Simulation summary

| formula | system | method | remark | result |
|---|---|---|---|---|
| Cl-passivated 2×1 Si(100) surface with each dimer atom capped by a single Cl | one impact of a neutral 25 eV Ar atom, incident along the normal, on a line that passes 0.51 Å from Cl 1.9 Å above the top and 0.27 Å from Si at the top, slab at 0 K | r2SCAN molecular dynamics | one trajectory, not a mean | kinetic energy of the retained atoms at the end of the 482 fs run 7.01 eV; rise in the system's potential energy when the run ends at 482 fs 9.82 eV; cumulative energy removed by heat-bath damping at the end of the run (t = 482 fs) 7.87 eV |
| clean (100)-oriented tungsten surface | one impact of a neutral 8 eV He atom, incident along the normal, on a line that passes 1.21 Å from W at the top and 1.58 Å from W at the top, slab at 0 K | r2SCAN molecular dynamics | one trajectory, not a mean | kinetic energy of the retained atoms at the end of the 111 fs run 0.24 eV; rise in the system's potential energy when the run ends at 111 fs 0.64 eV; cumulative energy removed by heat-bath damping at the end of the run (t = 111 fs) 0.07 eV |